Calculated properties

A freestanding sheet of GeP (under an in-plane biaxial strain of -2.4%) was studied in PET-OMat-S (machine-learned potential), where its energy relative to the unstrained structure equals 11.27 meV per atom and its mean in-plane 2D stress (positive = tensile) equals -2.494 N/m.
ordered BaTi₀.₅Zr₀.₅O₃ (P4/mmm, no. 123) was studied in CHGNet 0.3.0 (machine-learned potential), where its volume equals 14 Å³/atom.